Simulation summary

- β-Co, (111) surface, 10.0 Å film: DFT-PBEsol specific surface energy 2.51 J m⁻² [expt.: Co (Fm-3m): mean surface energy = 1.95 J/m² (solid-vapour, near melting point)]
- CrB-type ScSi (space group Cmcm), Na substituting for Sc, 1 in 14: DFT-HSE06 electronic DOS in a window of about ±0.4 eV centered on the Fermi energy 0.378 states/eV per atom
- Si4CGe3 (space group No. 115), neutral C-site vacancy, 64-atom cell: DFT-HSE06 electronic DOS in a window of about ±0.4 eV centered on the Fermi energy 0.103 states/eV per atom
- NbAgCs2Se4 (space group No. 15), Sb dopant on a Se site, 1 in 16: DFT-HSE06 ΔE_sub 2.45 eV
- TlNa4I5 (space group No. 71), (010) surface, 9.9 Å film: DFT-PBEsol specific surface energy 0.10 J m⁻²
- V2MgO4 (space group No. 74), Se dopant on an O site (next to 2 Mg and 2 V), 1 in 16: DFT-r2SCAN electronic DOS in a window of about ±0.4 eV centered on the Fermi energy 0.236 states/eV per atom, near-EF spin polarization 99.99 %, M_tot per cell 16 Bohr magnetons, largest local spin magnetic moment μ_spin 1.795 Bohr magnetons
- wollastonite-type CaGeO3, Na dopant on a Ca site (site 3 of 3), 1 in 6: DFT-HSE06 calculated largest gap near EF 4.021 eV, calculated HOMO-LUMO energy gap ΔEHL 1.097 eV, M_tot per cell 1 Bohr magnetons, largest local spin magnetic moment μ_spin 0.638 Bohr magnetons
- PdY5Te4 (space group No. 87), (110) surface, 13.4 Å film: DFT-HSE06 work function 3.29 eV
- ordered Pt2Ge0.5Si0.5 (space group No. 123), As dopant on a Ge site, 1 in 4: DFT-r2SCAN unit cell dimension a 3.936 Å, lattice parameter c 6.245 Å, average bond length at the dopant site (8 nearest neighbors) 2.568 Å, ΔV_atom/V_atom 0.569 %
- Au2CaGeS2Se2 (space group No. 5): PBEsol+D3(BJ) orientationally averaged effective hole mass (harmonic average) 0.688 m_0
- Ta2Hf2S3Se5 (space group No. 6): r2SCAN+D3(BJ) formation energy from the elements -1.33 eV atom⁻¹
- ordered In0.8Ga0.2Te (space group No. 71): MS1 (remark: doubtful) electronic DOS in a window of about ±0.2 eV centered on the Fermi energy 0.445 states/eV per atom
- ordered Ag3Ga0.5Al0.5 (space group No. 123), Mg dopant on an Ag site (next to 8 Ag and 4 Ga), 1 in 24: DFT-HSE06 electronic DOS in a window of about ±0.4 eV centered on the Fermi energy 0.270 states/eV per atom
- Al5RhZr (space group No. 123), neutral Rh-site vacancy, 28-atom cell, from the pure elements: DFT-PBEsol ΔEf 3.31 eV
- Ni3PtCo (space group No. 107): DFT-r2SCAN net magnetization 0.87 μB/atom
- ordered W0.5Mo0.5Ge2, (110)-oriented film, about 9 Å thick, with Ta for the outermost Mo: DFT-r2SCAN electronic DOS in a window of about ±0.2 eV centered on the Fermi energy 0.605 states/eV per atom
- 4Ha-TaSe2, Sr dopant on a Ta site (site 3 of 3), 1 in 16: rev-vdW-DF2 (remark: doubtful: it includes the strain energy of another functional's geometry) ΔE_sub 1.86 eV
- Zn2MgHgTe4 (space group No. 6): DFT-PBEsol crystal density 5.857 g/cm³, mean distance to the closest neighbouring atom 2.664 Å, unit cell dimension a 6.250 Å, unit cell dimension b 4.417 Å, lattice parameter c 8.893 Å, conventional-cell β 90.07 degrees
- RbFr4Br5 (space group No. 71), (100) surface, 7.7 Å film: DFT-HSE06 calculated energy gap 4.27 eV
- AuPd2Hf2 (space group No. 63): DFT-PBEsol calculated energy gap 0.00 eV
- Ta3W2Ru (space group P4/mmm), (110) surface, 9.0 Å film: DFT-r2SCAN work function 4.71 eV
- FeTaTi2 (space group No. 123), (110) surface, 6.3 Å film: BEEF-vdW work function 4.38 eV
- Ga3PAs2 (space group C2), (100) surface, 11.8 Å film: DFT-PBEsol electron affinity χ 4.19 eV
- NiCo3O8 (space group No. 166): PBEsol+DMFT maximum long-time d-shell magnetic moment in the paramagnetic phase 0.667 Bohr magnetons, max. d-shell μ_inst 1.555 Bohr magnetons
- Mo2Zr2C3 (space group No. 160), neutral Zr-site vacancy (6-fold site), 28-atom cell: DFT-HSE06 electronic DOS in a window of about ±0.4 eV centered on the Fermi energy 0.384 states/eV per atom
- ZnCdMg2Se4 (space group No. 121): DFT-r2SCAN mean atomic volume 25.9 Å³/atom
- Ni2CoFe2Mn (space group No. 99), (110) surface, 6.9 Å film: DFT-PBEsol work function 4.70 eV
- Ca4Mg (space group Cc), neutral N interstitial, 30-atom cell: DFT-r2SCAN maximum host-atom displacement Δr_max 0.324 Å
- EuCl2 (space group Pnma), (010) surface, 4.4 Å film: DFT-PBEsol mean distance to the closest neighbouring atom 2.838 Å, separation of the film's two opposite outermost atomic planes 2.754 Å, min. internuclear distance 2.838 Å
- Ni7Co2 (space group No. 162): EAM (force field) lowest Γ-point phonon frequency excluding acoustic modes (imaginary reported as negative) 121.1 1/cm
- perovskite FeKF3, O dopant on a F site, 16.7% O: DFT-HSE06 electronic DOS in a window of about ±0.4 eV centered on the Fermi energy 0.190 states/eV per atom, near-EF spin polarization -100 %, M_tot per cell 9 Bohr magnetons
- Ruddlesden-Popper TiSr2O4 (space group No. 139), Y dopant on a Sr site, 1 in 10: DFT-HSE06 calculated HOMO-LUMO energy gap ΔEHL 0.000 eV